DFT results

TASK gives an O vacancy near the interface of SiO2-on-Si(001) (structure model 3) (5.6 angstroms inside the SiO2 (amorphous) from interface 1) (remark: one site in one model; one charge is only metastable; includes a wider rearrangement of the stack; the same calculation in HSE06 missed its lab check) a (+2/+1) charge transition level above the Si VBM of 1.13 eV, a (+2/0) charge transition level above the Si VBM of -0.80 eV and a (+1/0) charge transition level above the Si VBM of -2.72 eV.
TASK predicts that a Si vacancy with added 2 H near the interface of HfO2/SiO2 on Si(001) (interface 1 (SiO2 on the upper Si(001) face), 3.0 Å into the Si) (remark: one site in one model; the same calculation in HSE06 missed its lab check) has a (0/-1) charge transition level above the Si VBM of 0.88 eV.